- Y2HfNiCu2Al3 (#38): r²SCAN density of states within about 0.2 eV of the Fermi level 0.689 states/eV per atom
- La2AgCu (#38): SG4 density of states within about 0.2 eV of the Fermi level 0.927 states/eV per atom, mean Fermi velocity 2.607 10⁵ m/s
- GaAg3 (#187), constrained to the AuAg3 lattice: MS-PBEl density of states within about 0.2 eV of the Fermi level 0.225 states/eV per atom
- ordered FeSn0.5Ge0.5 (#225), constrained to the Fe2AlGe lattice: r²SCAN density of states within about 0.2 eV of the Fermi level 0.501 states/eV per atom, mean Fermi velocity 1.836 10⁵ m/s, largest spin moment on one atom 0.000 μB
- ordered Hf0.5Zr0.5Re2 (#216): AM05 density of states within about 0.2 eV of the Fermi level 1.072 states/eV per atom
- Y2BiO2 (#139), uniaxial strain ε = +4.5% along [100]: r²SCAN density of states within about 0.2 eV of the Fermi level 0.131 states/eV per atom
- Ca2PtGaN (#123): PBEsol density of states within about 0.2 eV of the Fermi level 0.654 states/eV per atom, shear modulus (Hill average) 34.95 GPa, Young's modulus (Hill average) 90.94 GPa, elastic constant C11 117.2 GPa, elastic constant C12 9.17 GPa, elastic constant C13 77.86 GPa
- YSc2InN (#123), uniaxially strained by +1.5% along [110], zero transverse strain: LDA density of states within about 0.2 eV of the Fermi level 0.443 states/eV per atom, energy relative to the unstrained cell 2.991 meV/atom, uniaxial stress, positive in tension 3.546 GPa
- PtAu2Zn3 (#123): optPBE-vdW density of states within about 0.2 eV of the Fermi level 0.314 states/eV per atom
- B19 TiPd, (100)-plane biaxial strain: +1.2%: HSE06 density of states within about 0.2 eV of the Fermi level 0.748 states/eV per atom, mean Fermi velocity 3.800 10⁵ m/s, energy relative to the unstrained cell 3.395 meV/atom, mean in-plane stress, positive in tension 2.796 GPa
- Sr3Si5 (#189): r2SCAN+D3(BJ) density of states within about 0.2 eV of the Fermi level 0.332 states/eV per atom
- Ge3S4Te2 (#156): r2SCAN+rVV10 density of states within about 0.2 eV of the Fermi level 0.450 states/eV per atom
- Ti3RuAg4 (P4/mmm): OFR2 density of states within about 0.2 eV of the Fermi level 0.762 states/eV per atom, spin polarisation near the Fermi level 1.67 %, largest spin moment on one atom 0.723 μB
- Ru2Al3 (#164): r²SCAN density of states within about 0.2 eV of the Fermi level 0.348 states/eV per atom, Drude plasma energy (mean over directions) 3.851 eV, Drude plasma energy (in the basal plane) 4.154 eV, resistivity times mean free path, ρλ (mean over directions) 19.73 10⁻¹⁶ Ω m², resistivity times mean free path, ρλ (in the basal plane) 17.51 10⁻¹⁶ Ω m², resistivity times mean free path, ρλ (along c) 26.43 10⁻¹⁶ Ω m²
- FeCr2S4 (#12), at 6 GPa: HSE06 density of states within about 0.2 eV of the Fermi level 0.179 states/eV per atom
- Sc2Ag3 (I4/mmm): optB88-vdW density of states within about 0.2 eV of the Fermi level 0.732 states/eV per atom
- B3AlP2As2 (#160): TASK density of states within about 0.2 eV of the Fermi level 0.072 states/eV per atom
- ZrNi6Al (P4/mmm), at 8 GPa: r2SCAN+SOC density of states within about 0.2 eV of the Fermi level 0.678 states/eV per atom
- Hf4InC2As (#187): rSCAN density of states within about 0.2 eV of the Fermi level 0.373 states/eV per atom
- rhombohedral LaCoO3: vdW-DF density of states within about 0.2 eV of the Fermi level 0.477 states/eV per atom
- LaZrSi (#129): mBEEF density of states within about 0.2 eV of the Fermi level 1.188 states/eV per atom
- NiAs-type TiAs: rMS-RPBEl density of states within about 0.2 eV of the Fermi level 0.760 states/eV per atom, mean Fermi velocity 3.185 10⁵ m/s
- Pt5InAs (P4/mmm): SCAN density of states within about 0.2 eV of the Fermi level 0.190 states/eV per atom
- A15 Fe, (001)-plane biaxial strain: -1.2%: PBEsol+SOC density of states within about 0.2 eV of the Fermi level 1.194 states/eV per atom, largest orbital moment on one atom, in size 0.052 μB